Compound	Symmetry	System	Functional	Remark	Result
Cu₂AgMg	I4/mmm	(100) slab, d_slab = 9.6 Å	r2SCAN meta-GGA	-	DOS within ~0.2 eV of E_F 0.413 states/eV per atom
In2Ga4PAs5	P3m1	neutral As-on-Ga antisite (site 3 of 4), 36-atom cell	r2SCAN meta-GGA	-	mean outward relaxation of the nearest neighbours around the defect 0.144 angstrom; max. displacement of host atoms 0.155 angstrom
NbSe₂IBr	P-1	-	r²SCAN+D3(BJ)	-	unit cell dimension a 6.783 angstrom; length of lattice vector b 6.936 angstrom; unit-cell edge length c 7.715 angstrom
In₂PtSc	I4/mmm	(100) slab, d_slab = 4.5 Å	r²SCAN+SOC	doubtful: it includes the strain energy of another functional's geometry	surface energy σ 0.99 J m⁻²
Sn₄Pd₃	R-3m	-	DFT (PBEsol)	-	lowest zone-center optical phonon frequency (negative if imaginary) 61.54 1/cm
Ir₄Ca₃Ge₄	I-43m	-	r²SCAN+SOC	-	DOS within ~0.4 eV of E_F 0.406 states/eV per atom
UPAs	P4/nmm	(100) surface, 9.5 Å film	DFT (PBEsol)	-	net magnetic moment μ 0.46 μB per atom
Nb4VC2N3	P3m1	-	HSE12s	-	DOS within ~0.4 eV of E_F 0.389 states/eV per atom